β-Si3N4 (space group P63/m), Al on Si's site next to Hf on Si's site, charge 0, spin 1/2, about Cs symmetry, nucleus: N with 1 Si at 1.72 Å, 1 Al at 1.86 Å and 1 Hf at 2.02 Å, with the most spin; PBEsol on HSE06 geometries; ¹⁴N Fermi contact hyperfine constant 10.5 MHz; ¹⁴N dipolar HFCC A_dip (A∥ = A_iso + 2A_dip) 22.5 MHz; ¹⁴N nuclear quadrupole coupling constant 3.23 MHz; N↑ − N↓ in the atom's Voronoi cell 0.470 electrons
h-BN (space group P63/mmc), N_B–Al_B center, at the measured lattice, charge +1, spin 1/2, about C1 symmetry, nucleus: N with 1 N at 1.34 Å, 1 B at 1.46 Å and 1 Al at 1.80 Å, 1.34 Å from the atom with the most spin; DFT-HSE06; ¹⁴N Fermi contact hyperfine constant 4.11 MHz; ¹⁴N dipolar HFCC A_dip (A∥ = A_iso + 2A_dip) 8.18 MHz; ¹⁴N nuclear quadrupole coupling constant 5.42 MHz; η_EFG 0.46; N↑ − N↓ in the atom's Voronoi cell 0.146 electrons; net s-electron spin within the atom's projector augmented-wave sphere 0.003 electrons